{"formula": "Lu5Re2O12", "sg": "C2/m", "case": "gap: HSE06, wavelength: 210, period: 109, width: 33, height: 163", "xc": "Meep, on r²SCAN with the gap of HSE06", "wire-grid ER (210 nm) [dB]": 14.7, "transmittance of the wire-grid polarizer at 210 nm [%]": 44}